With r2SCAN+rVV10 shifted to the HSE06 gap, we obtain for C2H16N4O18P2U2 [P-1] a refractive index at 589 nm (at 38° from c) of 1.67, a refractive index at 589 nm (at 19° from a) of 1.69 and a refractive index at 589 nm (at 48° from b) of 1.71. Calculations on lead zirconium titanium oxide (Pb3Zr2TiO9) [Cm] with DFT-r2SCAN yield an electrons per atom (filled shells, Pb 6s) of 1.8, a band centre from the valence band top (filled shells, Pb 6s) of -5.50 eV, an electrons per atom (filled shells, Pb 6p) of 0.9, a band centre from the valence band top (filled shells, Pb 6p) of -2.95 eV, an electrons per atom (filled shells, Zr 4d) of 1.8 and a band centre from the valence band top (filled shells, Zr 4d) of -3.30 eV.